| Crystal | Space group | Method | Volume [Å³/atom] |
|---|---|---|---|
| Li4ZnGa2 | R-3m | r2SCAN | 14.7 |